chopinite magnesium orthophosphate (space group P2_1/c, no. 14) was studied in HSE, where its formation energy equals -2.7 eV per atom. Experiment gives Mg3(PO4)2 (P21/c) a formation enthalpy of -3743.3 kJ/mol (298 K).

Within r²SCAN, Ga2Pt3Si4 (space group P4/mbm, no. 127) is found to have a K_0 of 157 GPa.

Within r²SCAN, interstitial O in Rb2CdO2 (space group P21/c) is found to have an O binding energy (one added atom) of 1.29 eV, a volume change on inserting one O atom of 7.9 Å3 and a change in total magnetization of the cell upon insertion of one O atom of 0.00 μ_B.

Within r²SCAN, ZnNi2Co2 (space group I4/mmm, no. 139) is found to have a shear modulus of 93 GPa and a Young modulus of 240 GPa.

The (102) face of TiAlAcSrO6 (space group P4/nmm, no. 129) was studied in r²SCAN, where its ionisation energy equals 6.5 eV.

Within r²SCAN+U, AuGe7V16O48 (space group P1) (remark: the magnetic order is undecided) is found to have a largest atomic magnetic moment of 0.87 μ_B, a net magnetization of 0.24 T and an energy advantage of parallel spin alignment over the best alternative arrangement of 0.0 meV per magnetic atom.

The (110) face of argentic oxide (space group I4_1/a, no. 88) was studied in r²SCAN, where its electron work function equals 5.8 eV.

Within r²SCAN+U, W12AlY11O48 (space group Cm, no. 8) (remark: the magnetic order is undecided) is found to have a net magnetic moment μ of 0.2 Bohr magnetons per atom.

Ca2Cs7H11 (space group C2/m, no. 12) was studied in r²SCAN+rVV10, where its formation energy equals -0.4 eV per atom.

Al3Pt4Mn (space group I4/mmm, no. 139) was studied in r²SCAN, where its volume equals 14 Å³/atom.

The (11-2) face of W2Sc5O12 (space group C2/m, no. 12) was studied in r²SCAN, where its molecular CH4 adsorption energy (DFT, r2SCAN) equals -0.21 eV.

SnBe2SiAs4 (space group I-4, no. 82) was studied in r²SCAN, where its shear modulus equals 53 GPa and its Young modulus equals 129 GPa.

CuAg5 (space group C2/m) was studied in r²SCAN, where its shear modulus equals 30 GPa and its Young modulus equals 82 GPa.

Within r²SCAN+rVV10, Mg6SbAsN2 (space group Pmma, no. 51) is found to have a net magnetic moment μ of 0.0 Bohr magnetons per atom.

Within r²SCAN, MnCoSr2Si2O10 (space group P2_1/c, no. 14) is found to have a shear modulus of 65 GPa and a Young modulus of 168 GPa.

The (11-20) surface of Cd2ZnTeSe2 (space group P3m1) was studied in r²SCAN+rVV10, where its ionisation energy equals 5.8 eV.